* tetragonal KNi<sub>2</sub>Se<sub>2</sub> in No. 139: vdW-DF-cx density of states within about 0.2 eV of the Fermi energy 1.117 states/eV per atom
* Cd4SSeTe2 in Cmmm: r²SCAN density of states within about 0.2 eV of the Fermi energy 0.257 states/eV per atom
* orthorhombic BaSrPt<sub>2</sub>Pb<sub>6</sub> in No. 38, cell parameters taken from BaSrPt<sub>2</sub>Sn<sub>6</sub>: r²SCAN density of states within about 0.2 eV of the Fermi energy 0.362 states/eV per atom
* monoclinic FeMnPtPd<sub>2</sub>Ni<sub>3</sub> in No. 6, pressure: 6 GPa: GGA-PBEsol density of states within about 0.2 eV of the Fermi energy 0.950 states/eV per atom, degree of spin polarisation around E<sub>F</sub> -46.92 %, largest local spin magnetic moment μ<sub>spin</sub> 3.350 Bohr magnetons
* tetragonal Ta<sub>8</sub>Co in No. 139, -1% isotropic strain within the (001) plane: HSE density of states within about 0.2 eV of the Fermi energy 0.648 states/eV per atom, energy relative to the unstrained structure 2.958 meV/atom, ⟨σ<sub>∥</sub>⟩ (tension positive) -3.118 GPa
* rock-salt CdO, +0.8% isotropic strain within the (001) plane: GGA-PBEsol density of states within about 0.2 eV of the Fermi energy 0.210 states/eV per atom, mean magnitude of the group velocity on the Fermi surface 2.302 10⁵ m/s, energy relative to the unstrained structure 0.957 meV/atom, ⟨σ<sub>∥</sub>⟩ (tension positive) 1.564 GPa
* Pu4As3P in Pm-3m: GGA-PBEsol density of states within about 0.2 eV of the Fermi energy 3.541 states/eV per atom, degree of spin polarisation around E<sub>F</sub> 97.40 %, largest local spin magnetic moment μ<sub>spin</sub> 4.630 Bohr magnetons
* orthorhombic Ag<sub>3</sub>CuRu<sub>2</sub> in No. 38, +1.5% biaxial strain in (001), no Poisson relaxation: DFT-LDA density of states within about 0.2 eV of the Fermi energy 1.397 states/eV per atom, degree of spin polarisation around E<sub>F</sub> -8.76 %, largest local spin magnetic moment μ<sub>spin</sub> 0.417 Bohr magnetons
* MgRuAl in Amm2: HISS density of states within about 0.2 eV of the Fermi energy 0.268 states/eV per atom
* rock-salt GaP in Fm-3m: WC+SOC density of states within about 0.2 eV of the Fermi energy 0.530 states/eV per atom, mean magnitude of the group velocity on the Fermi surface 8.268 10⁵ m/s
* cubic BaBiN<sub>3</sub> in No. 221, cell parameters taken from BaBiO<sub>3</sub>: HSE density of states within about 0.2 eV of the Fermi energy 0.889 states/eV per atom, stiffness matrix element C11 217.1 GPa, stiffness matrix element C12 36.91 GPa, stiffness matrix element C44 -20.84 GPa
* tetragonal ZrTiZnGa in No. 119, -2.4% isotropic strain within the (001) plane: DFT-LDA density of states within about 0.2 eV of the Fermi energy 0.726 states/eV per atom, mean magnitude of the group velocity on the Fermi surface 3.881 10⁵ m/s, energy relative to the unstrained structure 8.443 meV/atom, ⟨σ<sub>∥</sub>⟩ (tension positive) -3.835 GPa
* hexagonal YScCS in No. 186: GGA-PBEsol density of states within about 0.2 eV of the Fermi energy 0.064 states/eV per atom, G<sub>VRH</sub> 83.08 GPa, VRH Young's modulus 203.1 GPa, stiffness matrix element C11 224.8 GPa, stiffness matrix element C12 72.43 GPa, stiffness matrix element C13 61.59 GPa
* FePd6Ni2 in Fmmm, +2.4% biaxial strain in the (001) plane: r²SCAN density of states within about 0.2 eV of the Fermi energy 0.679 states/eV per atom, degree of spin polarisation around E<sub>F</sub> -57.85 %, largest local spin magnetic moment μ<sub>spin</sub> 3.437 Bohr magnetons
* Ba4Ni in Pm-3m: HISS density of states within about 0.2 eV of the Fermi energy 0.726 states/eV per atom, G<sub>VRH</sub> 8.17 GPa, VRH Young's modulus 20.32 GPa, stiffness matrix element C11 21.58 GPa, stiffness matrix element C12 8.97 GPa, stiffness matrix element C44 9.72 GPa
* tetragonal SrAu<sub>4</sub>Sb<sub>4</sub> in No. 87: GGA-PBEsol (remark: doubtful: the cell's symmetry or starting geometry may have kept it from a lower structure) density of states within about 0.2 eV of the Fermi energy 0.323 states/eV per atom